Computed values

monoclinic Ti₆Ni₅Zn (C2/m, No. 12) / r²SCAN / states at the Fermi level per eV per atom of its element (Ti 3d): 0.90 / states at the Fermi level per eV per atom of its element (Ni 3d): 0.42 / states at the Fermi level per eV per atom of its element (Zn 3d): 0.020
cubic PtZnIn (F4̄3m, No. 216) / r²SCAN / states at Fermi level with spin-orbit coupling: 0.39 per eV per atom
Pb7Fe7F34 (P-1) / r2SCAN+U / mean Bader basin volume (Pb): 20.8 Å³ / mean Bader basin volume (Fe): 7.6 Å³ / mean Bader basin volume (F): 14.1 Å³
tetragonal UCo₂Ge₂ (I4/mmm, No. 139) / r²SCAN / absorption of a small sphere in water (400 to 700 nm): 17 μm²/μm³ / absorption of a small sphere in water (700 to 1350 nm): 6.5 μm²/μm³
cubic Li₄CeCu₃F₁₂ (Im3̄, No. 204) / r2SCAN+U / net magnetic moment: 0.1 μB per atom
monoclinic C₈H₁₆N₂S₄ (P2₁/c, No. 14) / r2SCAN+rVV10 / electron density of states mass: 6.1 m_e / effective density of conduction states at 300 K: 3.8e+20 per cm³ / distance to the next conduction band: 0.00 eV / hole mass: 17 m_e / hole density of states mass: 14 m_e / effective density of valence states at 300 K: 1.3e+21 per cm³
orthorhombic Ba₂VO₄ (Pnma, No. 62) / r2SCAN+U / site moments (V): 0.69 μB
Y6GeAs2S3 (C2/m) / r²SCAN / electrons per atom (filled shells, Y 4d): 2.0 / electrons per atom (filled shells, Ge 4s): 1.3 / band centre from the Fermi level (filled shells, Ge 4s): -8.44 eV / electrons per atom (filled shells, Ge 4p): 3.2 / band centre from the Fermi level (filled shells, Ge 4p): -1.92 eV / electrons per atom (filled shells, As 4s): 1.5